Computed values

Q: What does r²SCAN give for Ba₂ZnAg₃Sn₄ (P4̄m2) (on the lattice of Ba2MgAg3Sn4)?
A: The density of states within about 0.2 eV of the Fermi level is 0.427 states/eV per atom.

Q: What does mBEEF give for NbVInC (P3̄m1)?
A: The volume is 14.4 Å³/atom.